Relaxed structures from a DFT study of these cases:
- a Si vacancy with added H near the interface of SiO2 on Si0.75Ge0.25(001) strained to Si
- a Si vacancy near the interface of SiO2 on Si0.75Ge0.25(001) strained to Si

They can include metastable forms and reference structures, such as a clean host or a free molecule. Learned potentials proposed many of the starting structures, and made any amorphous part.

A periodic cell (Ge20H7O69Si112, charge +1), relaxed in r2SCAN:
208
Lattice="10.8886 0 0 0 10.8886 0 0.5327 0.1803 30.2467" pbc="T T T"
O 2.828 8.187 0.141
O 8.348 2.703 0.241
Si 4.419 4.111 0.623
Si 1.667 7.091 0.573
Si 3.95 9.309 0.609
Si 1.295 1.27 0.693
Si 7.266 1.561 0.744
Si 7.471 7.365 0.74
Si 9.156 9.094 0.725
Si 9.466 3.772 0.818
Si 2.828 5.408 1.829
Si 0.109 8.193 1.948
Si 5.599 8.193 1.919
Si 2.842 0.028 1.953
Si 5.702 2.765 2.039
Si 8.346 5.517 1.952
Si 8.308 10.841 2.074
Si 0.073 2.604 2.163
Si 4.225 6.765 3.233
Si 4.235 1.393 3.302
Si 1.528 4.06 3.302
Si 1.487 9.537 3.319
Si 7.028 4.143 3.375
Si 9.723 6.796 3.366
Si 6.871 9.54 3.385
Si 9.636 1.267 3.492
Si 2.892 8.158 4.63
Si 2.902 2.747 4.695
Ge 0.169 5.394 4.746
Ge 5.561 5.438 4.716
Si 8.314 8.182 4.696
Si 8.339 2.746 4.757
Ge 0.144 10.805 4.814
Ge 5.529 10.901 4.769
Ge 1.544 1.369 6.121
Ge 6.957 1.403 6.148
Si 4.233 4.064 6.128
Ge 1.572 6.813 6.11
Ge 6.963 6.828 6.124
Si 4.17 9.489 6.112
Si 9.696 4.036 6.161
Si 9.633 9.472 6.172
Si 0.159 2.687 7.539
Si 5.581 2.743 7.535
Si 2.923 5.426 7.519
Si 8.333 5.416 7.49
Si 0.144 8.134 7.498
Si 5.554 8.187 7.504
Si 2.868 10.856 7.516
Si 8.315 10.889 7.53
Si 1.575 4.024 8.841
Si 9.678 6.778 8.843
Si 4.212 1.365 8.851
Si 9.665 1.352 8.921
Si 6.99 4.074 8.875
Si 4.24 6.819 8.907
Si 1.497 9.486 8.861
Si 6.911 9.549 8.853
Si 8.294 8.171 10.147
Ge 0.181 5.364 10.179
Si 2.923 2.712 10.268
Si 8.333 2.753 10.292
Ge 5.64 5.434 10.283
Si 2.865 8.184 10.265
Ge 11.01 10.798 10.289
Ge 5.538 10.908 10.276
Ge 1.56 1.311 11.642
Ge 1.502 6.756 11.635
Si 9.582 9.402 11.628
Ge 6.928 1.416 11.695
Si 4.283 4.061 11.667
Si 9.732 4.094 11.66
Ge 7.057 6.849 11.682
Si 4.179 9.538 11.678
Si 10.68 7.766 12.949
Si 11.057 2.662 12.993
Si 2.962 5.431 13.024
Si 8.726 5.722 13.042
Si 5.588 8.214 12.996
Si 8.244 10.797 12.977
Si 2.794 10.799 13.132
Si 5.657 2.866 13.16
Si 9.612 1.281 14.239
Si 1.585 4.023 14.292
Si 1.222 9.236 14.267
Si 4.279 6.883 14.373
Si 6.87 9.543 14.428
Si 4.195 1.441 14.492
Si 7.203 4.34 14.455
H 9.052 7.29 15.43
Si 10.856 10.703 15.573
Si 8.4 2.691 15.671
Si 2.771 8.165 15.655
Ge 5.82 5.765 15.842
Ge 0.359 5.226 15.859
Ge 5.562 10.952 15.913
Si 3.06 2.986 15.962
Si 8.13 8.32 16.005
O 1.081 0.83 16.243
Si 10.1 3.543 17.029
Si 7.29 1.231 17.147
Si 4.247 4.635 17.094
Si 1.856 6.612 17.132
Si 3.893 9.651 17.055
Si 9.391 9.829 17.175
Si 0.854 1.907 17.435
O 2.353 2.547 17.417
Ge 6.816 7.214 17.61
O 8.394 0.146 17.695
O 3.077 5.654 17.656
H 2.952 10.583 17.732
O 6.784 2.081 18.432
O 5.019 4.04 18.39
H 9.688 3.96 18.381
O 1.072 7.242 18.401
O 10.008 9.048 18.479
Si 5.204 8.594 18.639
O 0.379 1.121 18.76
Si 6.325 3.459 19.138
O 7.561 4.518 19.161
O 9.564 6.478 19.163
Si 10.627 7.716 19.183
Si 7.996 6.076 19.419
O 5.838 9.884 19.448
O 4.575 7.602 19.782
Si 10.968 1.212 20.355
O 5.867 3.134 20.632
O 9.376 1.163 20.701
O 11.069 8.138 20.676
O 0.712 2.607 20.834
O 7.769 6.365 21.006
Si 5.63 10.425 20.97
O 0.748 10.771 21.01
O 4.658 0.818 21.055
O 3.279 3.011 21.229
Si 4.505 7.703 21.405
Si 4.727 2.376 21.49
O 7.071 10.876 21.511
O 1.588 4.983 21.625
Si 10.967 9.434 21.648
Si 8.616 0.254 21.827
Si 1.791 3.363 21.768
O 2.995 7.316 21.816
O 4.944 9.215 21.814
O 9.387 9.72 21.885
O 5.492 6.663 22.139
Si 6.989 6.135 22.421
Si 2.306 6.072 22.588
O 6.99 4.574 22.87
O 5.211 2.558 23.022
O 0.813 9.134 23.043
O 8.718 0.993 23.25
O 1.51 2.815 23.258
O 3.468 5.244 23.351
O 7.621 7.002 23.631
O 1.298 6.644 23.706
Si 6.217 3.527 23.849
H 1.959 3.205 24.015
Si 0.635 8.028 24.209
O 9.97 7.745 24.437
Si 8.091 1.217 24.716
O 7.219 2.582 24.69
O 5.358 4.399 24.908
Si 3.921 5.125 24.889
Si 8.548 7.229 24.94
O 7.187 10.806 25.125
O 2.763 4.186 25.536
O 4.024 6.585 25.559
O 1.294 8.555 25.568
O 9.329 1.429 25.734
O 8.708 5.819 25.738
O 7.958 8.378 25.925
O 5.436 8.838 25.934
H 2.776 10.567 25.999
Si 6.879 9.569 26.139
O 0.756 2.69 26.375
Si 4.538 7.677 26.643
Si 2.121 9.427 26.65
Si 2.031 3.567 26.835
Si 10.153 2.237 26.858
O 9.351 3.612 27.199
Si 8.959 5.189 27.209
O 3.25 8.425 27.282
O 3.1 2.621 27.588
O 5.263 4.17 27.649
O 6.925 10.204 27.635
O 1.624 4.801 27.786
O 5.399 6.851 27.753
O 1.107 9.986 27.784
O 10.169 6.033 27.918
O 5.369 1.463 27.96
O 7.593 5.357 28.05
O 10.343 1.202 28.099
Si 4.558 2.83 28.246
Si 6.011 5.458 28.317
Si 6.155 0.25 28.704
Si 0.578 5.542 28.762
Si 11.019 10.782 28.792
O 9.916 9.748 29.396
O 1.381 6.745 29.49
O 5.109 10.208 29.524
H 7.726 7.303 29.553
O 7.225 0.948 29.688
O 4.426 3.117 29.839
O 10.936 4.461 29.834
H 2.356 2.388 29.949
O 5.763 5.378 29.928
O 0.939 0.348 30.115

A periodic cell (Ge20H7O69Si112, charge +2, net moment 1 μB), relaxed in r2SCAN:
208
Lattice="10.8886 0 0 0 10.8886 0 0.5327 0.1803 30.2467" pbc="T T T"
O 2.814 8.202 0.151
O 8.337 2.712 0.252
Si 4.402 4.122 0.604
Si 1.652 7.106 0.564
Si 3.94 9.324 0.604
Si 1.275 1.274 0.677
Si 7.252 1.569 0.734
Si 7.449 7.372 0.736
Si 9.134 9.104 0.715
Si 9.455 3.786 0.817
Si 2.816 5.422 1.838
Si 5.584 8.205 1.931
Si 2.825 0.045 1.955
Si 5.681 2.776 2.038
Si 8.326 5.531 1.963
Si 0.088 8.209 1.953
Si 8.295 10.85 2.084
Si 0.067 2.615 2.164
Si 4.205 6.782 3.236
Si 4.217 1.407 3.303
Si 1.51 4.078 3.305
Si 1.47 9.554 3.315
Si 7.003 4.155 3.371
Si 9.704 6.815 3.371
Si 6.854 9.555 3.392
Si 9.618 1.289 3.488
Si 2.871 8.175 4.649
Si 2.884 2.765 4.708
Ge 5.542 5.459 4.733
Si 8.298 8.199 4.716
Ge 5.511 0.032 4.781
Si 8.315 2.765 4.773
Ge 0.152 5.414 4.759
Ge 0.125 10.823 4.827
Ge 1.525 1.389 6.128
Si 4.212 4.084 6.139
Ge 1.55 6.832 6.127
Ge 6.947 6.843 6.138
Si 4.154 9.507 6.121
Ge 6.935 1.421 6.161
Si 9.674 4.061 6.168
Si 9.61 9.498 6.187
Si 2.902 5.446 7.548
Si 8.312 5.431 7.519
Si 5.536 8.203 7.522
Si 11.008 8.158 7.52
Si 2.851 10.878 7.532
Si 0.137 2.713 7.554
Si 5.561 2.769 7.56
Si 8.293 10.919 7.558
Si 4.192 1.388 8.869
Si 9.644 1.393 8.942
Si 1.553 4.04 8.865
Si 6.97 4.09 8.909
Si 4.231 6.834 8.926
Si 9.659 6.796 8.864
Si 1.478 9.514 8.871
Si 6.895 9.562 8.871
Ge 11.043 5.38 10.216
Si 8.274 8.188 10.173
Si 2.903 2.729 10.299
Si 8.323 2.791 10.346
Ge 5.622 5.451 10.329
Si 2.84 8.2 10.27
Ge 10.992 10.841 10.299
Ge 5.522 10.928 10.294
Ge 1.5 6.776 11.645
Si 9.586 9.428 11.628
Ge 1.519 1.352 11.675
Ge 6.913 1.424 11.725
Si 4.255 4.073 11.707
Si 9.692 4.165 11.733
Ge 7.039 6.877 11.723
Si 4.133 9.57 11.674
Si 10.654 7.78 12.943
Si 11.03 2.719 13.041
Si 5.532 8.239 12.986
Si 8.23 10.782 13.001
Si 2.91 5.434 13.063
Si 2.754 10.813 13.146
Si 5.634 2.861 13.188
Si 8.715 5.847 13.178
Si 9.585 1.299 14.251
Si 1.214 9.21 14.271
Si 1.52 4.078 14.388
Si 4.255 6.886 14.376
Si 6.862 9.485 14.434
Si 4.166 1.433 14.5
Si 7.183 4.325 14.483
Si 10.911 10.755 15.536
Si 8.083 7.771 15.636
Si 8.385 2.676 15.718
Si 2.746 8.133 15.683
Ge 11.084 5.331 15.907
Ge 5.814 5.791 15.851
Ge 5.532 10.909 15.901
Si 3.05 2.991 15.973
H 9.276 8.749 16.057
O 1.131 0.85 16.232
Si 7.251 1.167 17.127
Si 10.103 3.527 17.068
Si 4.249 4.629 17.109
Si 3.892 9.611 17.067
Si 1.83 6.572 17.167
Si 9.538 9.884 17.214
Si 0.864 1.914 17.44
O 2.361 2.559 17.445
Ge 6.929 7.245 17.625
O 8.288 10.833 17.588
O 3.066 5.624 17.682
H 2.973 10.531 17.791
H 9.688 3.855 18.444
O 5.055 3.98 18.356
O 9.942 8.93 18.442
O 6.819 2 18.452
O 1.106 7.239 18.46
Si 5.261 8.602 18.639
O 0.35 1.062 18.724
Si 6.345 3.396 19.132
O 7.575 4.463 19.152
O 9.601 6.391 19.199
Si 10.631 7.649 19.216
Si 8.021 6.01 19.43
O 5.834 9.915 19.444
O 4.67 7.573 19.768
Si 10.962 1.203 20.331
O 5.874 3.093 20.625
O 9.37 1.167 20.683
O 11.024 8.143 20.692
O 0.73 2.602 20.762
O 7.769 6.321 21.005
Si 5.621 10.431 20.977
O 0.735 10.766 20.996
O 4.628 0.806 21.075
O 3.283 3.025 21.211
Si 4.534 7.684 21.391
Si 4.717 2.368 21.492
O 7.059 10.899 21.51
O 1.579 4.985 21.591
Si 1.785 3.365 21.726
Si 10.946 9.446 21.66
Si 8.603 0.28 21.828
O 3.01 7.298 21.758
O 4.955 9.2 21.801
O 9.37 9.744 21.902
O 5.502 6.65 22.153
Si 6.997 6.114 22.428
Si 2.306 6.074 22.551
O 6.99 4.556 22.882
O 5.195 2.559 23.024
O 0.803 9.152 23.048
O 8.703 1.036 23.242
O 1.476 2.806 23.207
O 3.457 5.245 23.33
O 7.642 6.992 23.621
O 1.304 6.66 23.665
Si 6.198 3.522 23.86
H 1.909 3.195 23.974
Si 0.641 8.031 24.203
O 9.982 7.738 24.453
Si 8.078 1.226 24.716
O 7.188 2.578 24.715
O 5.335 4.405 24.906
Si 3.9 5.135 24.872
Si 8.553 7.225 24.939
O 7.192 10.801 25.112
O 2.737 4.205 25.523
O 4.006 6.595 25.545
O 1.312 8.549 25.56
O 9.317 1.434 25.735
O 8.699 5.814 25.739
O 7.954 8.373 25.92
O 5.433 8.84 25.921
H 2.765 10.581 26.011
Si 6.877 9.567 26.126
O 0.745 2.696 26.367
Si 4.531 7.68 26.628
Si 2.12 9.429 26.649
Si 2.02 3.575 26.821
Si 10.145 2.242 26.853
O 9.347 3.614 27.213
Si 8.952 5.191 27.21
O 3.254 8.433 27.286
O 3.095 2.629 27.569
O 5.266 4.17 27.646
O 6.916 10.206 27.625
O 5.394 6.852 27.738
O 1.616 4.797 27.794
O 1.097 9.973 27.787
O 10.162 6.04 27.916
O 5.358 1.467 27.965
O 10.342 1.206 28.097
O 7.591 5.362 28.062
Si 4.547 2.837 28.234
Si 6.006 5.464 28.306
Si 6.15 0.253 28.692
Si 0.571 5.55 28.755
Si 11.009 10.781 28.782
O 9.897 9.754 29.391
O 1.375 6.755 29.485
O 5.108 10.213 29.526
H 7.696 7.311 29.552
O 7.221 0.951 29.683
O 4.399 3.13 29.83
O 10.925 4.484 29.845
H 2.33 2.388 29.925
O 5.747 5.39 29.921
O 0.92 0.341 30.119

A periodic cell (Ge20H7O69Si112, charge +2, net moment 1 μB), relaxed in r2SCAN:
208
Lattice="10.8886 0 0 0 10.8886 0 0.5327 0.1803 30.2467" pbc="T T T"
O 2.805 8.215 0.158
O 8.327 2.722 0.252
Si 4.401 4.124 0.613
Si 1.648 7.116 0.571
Si 3.934 9.336 0.603
Si 1.275 1.282 0.678
Si 7.247 1.577 0.738
Si 7.444 7.383 0.733
Si 9.133 9.114 0.717
Si 9.449 3.792 0.816
Si 2.811 5.43 1.837
Si 5.578 8.214 1.926
Si 2.824 0.058 1.958
Si 5.676 2.782 2.048
Si 8.315 5.538 1.956
Si 0.083 8.222 1.961
Si 8.292 10.861 2.086
Si 0.058 2.619 2.163
Si 4.197 6.794 3.236
Si 4.209 1.418 3.31
Si 1.5 4.087 3.299
Si 1.466 9.572 3.32
Si 6.995 4.166 3.377
Si 9.687 6.824 3.364
Si 6.846 9.565 3.385
Si 9.612 1.299 3.493
Si 2.868 2.776 4.71
Ge 0.137 5.429 4.746
Ge 5.529 5.472 4.735
Si 2.866 8.189 4.652
Si 8.279 8.204 4.713
Ge 5.503 0.037 4.78
Si 8.308 2.776 4.777
Ge 0.119 10.838 4.835
Ge 1.508 1.414 6.143
Si 4.192 4.098 6.139
Ge 1.532 6.844 6.114
Ge 6.916 6.865 6.147
Si 4.151 9.521 6.128
Ge 6.929 1.418 6.155
Si 9.662 4.085 6.162
Si 9.608 9.49 6.172
Si 5.547 2.774 7.54
Si 2.866 5.462 7.543
Si 8.301 5.461 7.51
Si 11.004 8.166 7.526
Si 2.839 10.889 7.534
Si 8.286 10.896 7.54
Si 11.008 2.757 7.564
Si 5.505 8.214 7.559
Si 4.185 1.399 8.857
Si 9.637 1.38 8.893
Si 1.524 4.091 8.899
Si 6.954 4.11 8.867
Si 4.153 6.85 8.948
Si 9.654 6.808 8.873
Si 1.478 9.518 8.878
Si 6.915 9.546 8.89
Si 8.31 8.186 10.225
Si 2.892 2.757 10.284
Si 8.289 2.765 10.263
Ge 5.571 5.449 10.278
Ge 11.009 5.438 10.289
Ge 5.514 10.923 10.267
Ge 11.006 10.88 10.273
Si 2.757 8.198 10.359
Si 9.607 9.523 11.629
Ge 1.565 1.349 11.662
Ge 6.854 1.487 11.662
Si 9.699 4.029 11.666
Si 4.215 4.111 11.695
Ge 7.014 6.818 11.683
Si 4.172 9.552 11.667
Ge 1.356 6.835 11.836
Si 8.216 10.909 12.895
Si 11.076 2.694 13.034
Si 8.346 5.35 13.029
Si 5.58 8.219 12.974
Si 2.913 5.474 13.097
Si 2.876 10.876 13.131
Si 5.537 2.827 13.181
Si 10.663 8.171 13.254
Si 9.637 1.271 14.218
Si 1.447 9.402 14.312
Si 6.988 9.51 14.302
Si 1.593 4.037 14.381
Si 4.319 6.889 14.4
Si 4.222 1.384 14.536
Si 7.039 4.13 14.536
H 8.466 6.709 15.115
Si 8.814 8.16 15.088
Si 10.941 10.738 15.561
Si 8.437 2.606 15.716
Si 2.833 8.142 15.722
Ge 0.286 5.348 15.841
Ge 5.897 5.806 15.871
Ge 5.657 10.849 15.858
Si 3.084 2.968 15.955
O 1.056 0.912 16.289
Si 10.105 3.61 17.009
Si 9.454 9.57 16.966
Si 7.364 1.067 17.126
Si 4.321 4.598 17.1
Si 4.011 9.609 17.073
Si 1.899 6.535 17.165
O 2.37 2.609 17.433
Si 0.849 2.005 17.466
O 8.354 10.682 17.488
Ge 7.014 7.223 17.603
O 3.14 5.588 17.677
H 3.111 10.595 17.732
O 5.124 3.852 18.291
O 10.005 8.792 18.279
H 9.657 3.968 18.361
O 6.937 1.913 18.456
O 1.17 7.132 18.482
Si 5.361 8.607 18.659
O 0.34 1.201 18.767
Si 6.409 3.308 19.112
O 7.595 4.423 19.155
O 9.647 6.323 19.216
Si 10.668 7.59 19.163
Si 8.063 5.966 19.438
O 5.928 9.908 19.484
O 4.742 7.569 19.768
Si 10.943 1.251 20.364
O 5.898 3.03 20.596
O 11.028 8.161 20.622
O 9.35 1.204 20.717
O 0.707 2.625 20.867
O 7.809 6.282 21.012
Si 5.643 10.432 21.004
O 0.712 10.784 20.972
O 4.614 0.782 21.071
O 3.295 3.025 21.19
Si 4.577 7.675 21.391
Si 4.722 2.348 21.473
O 1.604 4.989 21.627
Si 10.928 9.447 21.603
O 7.044 10.948 21.589
O 3.051 7.289 21.744
Si 8.608 0.284 21.846
Si 1.817 3.371 21.769
O 4.981 9.19 21.815
O 9.347 9.731 21.843
O 5.541 6.644 22.161
Si 7.032 6.095 22.431
Si 2.34 6.086 22.564
O 7.006 4.539 22.886
O 5.196 2.555 23.006
O 0.775 9.148 22.996
O 8.77 0.987 23.283
O 1.576 2.812 23.262
O 3.489 5.258 23.347
O 7.687 6.976 23.619
O 1.345 6.692 23.675
Si 6.206 3.502 23.851
H 2.019 3.218 24.014
Si 0.658 8.062 24.183
O 10.013 7.744 24.49
Si 8.099 1.206 24.73
O 7.198 2.549 24.694
O 5.351 4.378 24.913
Si 3.928 5.129 24.886
Si 8.578 7.221 24.947
O 7.205 10.788 25.127
O 2.755 4.208 25.537
O 1.35 8.632 25.51
O 4.039 6.583 25.568
O 8.717 5.808 25.747
O 9.314 1.434 25.773
O 7.955 8.358 25.928
O 5.437 8.842 25.942
Si 6.887 9.558 26.14
H 2.815 10.623 26.069
O 0.747 2.708 26.38
Si 4.535 7.683 26.647
Si 2.14 9.459 26.648
Si 2.024 3.584 26.831
Si 10.151 2.251 26.875
O 9.352 3.621 27.239
Si 8.956 5.197 27.223
O 3.245 8.43 27.285
O 3.095 2.635 27.584
O 6.924 10.203 27.639
O 5.263 4.183 27.658
O 1.62 4.81 27.799
O 5.391 6.866 27.772
O 1.094 9.978 27.78
O 10.16 6.051 27.932
O 5.366 1.477 27.963
O 10.359 1.223 28.124
O 7.591 5.373 28.067
Si 4.551 2.843 28.24
Si 6.008 5.473 28.321
Si 6.149 0.257 28.693
Si 0.572 5.558 28.762
Si 11.02 10.785 28.787
O 9.901 9.764 29.396
O 1.37 6.765 29.495
H 7.691 7.328 29.548
O 5.097 10.225 29.524
O 7.214 0.954 29.693
O 4.406 3.129 29.839
H 2.321 2.403 29.928
O 10.929 4.489 29.852
O 5.757 5.389 29.937
O 0.942 0.33 30.124

A periodic cell (Ge20H7O69Si112, charge +3), relaxed in r2SCAN:
208
Lattice="10.8886 0 0 0 10.8886 0 0.5327 0.1803 30.2467" pbc="T T T"
O 2.796 8.191 0.142
O 8.325 2.69 0.238
Si 1.634 7.094 0.537
Si 1.258 1.259 0.646
Si 4.388 4.108 0.575
Si 3.925 9.314 0.575
Si 7.238 1.55 0.708
Si 7.429 7.353 0.702
Si 9.113 9.089 0.681
Si 9.441 3.771 0.785
Si 2.801 5.409 1.825
Si 2.81 0.035 1.937
Si 8.301 5.514 1.938
Si 0.068 8.198 1.942
Si 5.57 8.188 1.909
Si 5.661 2.76 2.027
Si 0.055 2.603 2.143
Si 8.283 10.831 2.078
Si 4.186 6.773 3.214
Si 4.202 1.389 3.286
Si 1.491 4.066 3.285
Si 9.68 6.794 3.342
Si 1.454 9.547 3.292
Si 6.985 4.139 3.351
Si 6.838 9.532 3.373
Si 9.605 1.282 3.465
Si 2.856 8.167 4.644
Si 2.859 2.746 4.694
Ge 0.129 5.399 4.743
Ge 5.519 5.451 4.726
Si 8.278 8.168 4.701
Si 8.297 2.756 4.768
Ge 0.109 10.812 4.822
Ge 5.495 10.902 4.767
Ge 1.507 1.38 6.128
Ge 6.92 1.392 6.144
Si 4.18 4.069 6.117
Ge 1.522 6.822 6.101
Ge 6.923 6.83 6.134
Si 4.141 9.498 6.119
Si 9.658 4.048 6.164
Si 9.594 9.468 6.158
Si 5.527 2.744 7.531
Si 2.859 5.436 7.537
Si 8.292 5.418 7.514
Si 5.517 8.194 7.53
Si 11.002 8.151 7.516
Si 2.833 10.863 7.54
Si 8.276 10.873 7.533
Si 11.01 2.703 7.563
Si 9.645 6.796 8.846
Si 9.635 1.335 8.91
Si 4.172 1.38 8.87
Si 1.523 4.045 8.887
Si 6.925 4.064 8.866
Si 4.179 6.829 8.905
Si 1.464 9.501 8.888
Si 6.894 9.533 8.888
Ge 10.993 5.407 10.25
Si 8.27 8.143 10.198
Si 2.892 2.74 10.312
Si 8.282 2.726 10.264
Ge 5.573 5.433 10.279
Si 2.811 8.176 10.306
Ge 10.972 10.819 10.329
Ge 5.517 10.923 10.292
Si 9.573 4.123 11.634
Ge 1.489 1.384 11.679
Ge 6.904 1.433 11.72
Si 4.257 4.081 11.72
Ge 7.106 6.68 11.68
Ge 1.469 6.757 11.712
Si 9.567 9.4 11.667
Si 4.162 9.539 11.671
Si 5.6 8.149 12.965
Si 8.225 10.804 13.004
Si 10.967 2.79 13.072
Si 2.901 5.41 13.106
Si 10.724 7.881 13.07
Si 5.729 2.948 13.201
Si 2.833 10.887 13.152
Si 9.571 1.32 14.271
Si 1.311 9.31 14.293
Si 4.267 6.884 14.378
Si 6.835 9.511 14.406
Si 4.267 1.49 14.525
Si 1.538 4.047 14.462
Si 9.282 6.322 14.491
Si 7.332 4.456 14.588
Si 10.95 10.81 15.546
Si 8.054 7.963 15.707
Si 2.784 8.158 15.689
Si 8.44 2.707 15.782
Ge 11.025 5.367 15.881
Ge 5.803 5.811 15.89
Ge 5.56 10.92 15.89
Si 3.071 2.967 15.962
H 9.269 8.883 16.097
O 1.161 0.921 16.216
Si 7.256 1.191 17.138
Si 10.168 3.546 17.126
Si 4.221 4.62 17.108
Si 1.794 6.591 17.12
Si 3.914 9.641 17.074
Si 9.617 9.991 17.295
Si 0.915 1.939 17.472
O 2.426 2.549 17.475
O 3.006 5.609 17.62
Ge 6.915 7.25 17.636
O 8.319 10.883 17.616
H 2.98 10.569 17.764
O 6.775 2.022 18.443
O 5.027 4.023 18.379
O 1.098 7.26 18.426
H 9.732 3.879 18.495
O 9.958 8.967 18.477
Si 5.269 8.628 18.64
O 0.366 1.019 18.706
Si 6.325 3.423 19.133
O 7.568 4.479 19.124
O 9.603 6.415 19.182
Si 10.644 7.662 19.222
Si 8.031 6.016 19.426
O 5.862 9.926 19.446
O 4.675 7.585 19.751
Si 10.981 1.183 20.321
O 5.88 3.115 20.63
O 9.388 1.149 20.671
O 0.749 2.593 20.715
O 11.052 8.132 20.7
O 7.779 6.318 20.997
Si 5.637 10.435 20.981
O 0.758 10.755 20.997
O 4.649 0.812 21.069
O 3.29 3.021 21.203
Si 4.537 7.686 21.377
Si 4.726 2.373 21.491
O 7.076 10.892 21.518
O 1.584 4.981 21.568
Si 1.787 3.36 21.7
O 3.015 7.294 21.74
Si 10.967 9.438 21.668
Si 8.622 0.27 21.826
O 4.96 9.2 21.792
O 9.39 9.735 21.9
O 5.505 6.645 22.129
Si 6.998 6.111 22.418
Si 2.313 6.065 22.531
O 6.996 4.557 22.879
O 5.2 2.559 23.023
O 0.816 9.145 23.059
O 8.723 1.033 23.236
O 1.454 2.796 23.173
O 3.464 5.235 23.31
O 7.637 6.998 23.608
O 1.313 6.646 23.651
H 1.887 3.174 23.945
Si 6.206 3.522 23.855
Si 0.646 8.01 24.199
O 9.987 7.712 24.441
Si 8.08 1.218 24.702
O 7.197 2.575 24.707
O 5.34 4.405 24.901
Si 3.9 5.127 24.853
Si 8.552 7.217 24.924
O 7.188 10.793 25.091
O 2.737 4.194 25.503
O 3.996 6.586 25.534
O 1.306 8.516 25.568
O 9.309 1.412 25.736
O 8.68 5.802 25.724
O 7.961 8.369 25.907
O 5.435 8.825 25.898
H 2.747 10.568 25.99
Si 6.877 9.556 26.1
O 0.738 2.686 26.343
Si 4.53 7.672 26.609
Si 2.118 9.413 26.637
Si 10.142 2.232 26.838
Si 2.013 3.564 26.794
O 9.345 3.603 27.203
Si 8.94 5.178 27.19
O 3.262 8.432 27.279
O 3.081 2.615 27.552
O 5.253 4.159 27.634
O 6.908 10.193 27.604
O 5.392 6.843 27.723
O 1.607 4.783 27.774
O 1.101 9.958 27.785
O 10.147 6.033 27.898
O 5.35 1.458 27.95
O 10.35 1.204 28.092
O 7.585 5.343 28.054
Si 4.533 2.825 28.211
Si 5.999 5.453 28.285
Si 6.138 0.237 28.663
Si 0.558 5.538 28.725
Si 11.003 10.768 28.762
O 9.879 9.744 29.367
O 1.36 6.743 29.465
H 7.675 7.295 29.518
O 5.093 10.201 29.503
O 7.206 0.925 29.671
O 4.38 3.114 29.814
O 10.912 4.478 29.825
H 2.302 2.368 29.885
O 5.736 5.378 29.905
O 0.898 0.312 30.121
